Calculated properties

SrWF₆ in R3̄ by r2SCAN+U => magnetic moment at the W site 0.96 μ_B
ScVFe in Imma by r²SCAN => incompressibility 100 GPa
Sc₃TiGa₄ in Pmma by r²SCAN => Drude plasma energy ħΩ_p 2.71 eV, √⟨v_F²⟩ 3.61 ×10⁵ m/s, resistivity–mean free path product (ρλ) 30.2 ×10⁻¹⁶ Ω m², minimum plasma frequency 2.39 eV, maximum plasma frequency 3.04 eV, product of bulk resistivity and mean free path (ρ_0λ) along the optimal axis 25.6 ×10⁻¹⁶ Ω m²
Cu3Ag in Pmmm by r²SCAN => electronic DOS at the Fermi energy 0.28 per eV per atom
Tl₂SnAs₂O₆ in P3̄m1 by HSE06 => theoretical bandgap energy 3.39 eV
CaPdGe in P-62m by r²SCAN => electronic DOS at the Fermi energy 0.39 per eV per atom
Mg₅Ta₃N₈ in R3̄m by r²SCAN => Ta 5d partial density of states at the Fermi level per eV per Ta atom 0.55, N 2p partial density of states at the Fermi level per eV per N atom 0.079
PbS in P6₃/mmc by r2SCAN+rVV10 shifted to the HSE06 gap => theoretical blueshift of the absorption onset from the bandgap 0.69 eV, optical absorption edge at 10 μm⁻¹ (direct transitions only) 2.15 eV, absorption coefficient at 589 nm from direct transitions 6.9 per μm, theoretical maximum power conversion efficiency of a 0.5 μm thick solar cell from direct absorption 2.4 %